Formula  Space group  Case  Functional  Remark  Result
Ti3Pt3Ge2Si  Imm2  (100) surface, 4.2 Å film  WC  doubtful: it includes the strain energy of another functional's geometry  surface energy σ 2.12 J/m^2
ordered UO2Br0.75Cl0.25  -  two-dimensional (2D) nanosheet  DFT-r2SCAN  doubtful  IP 6.77 eV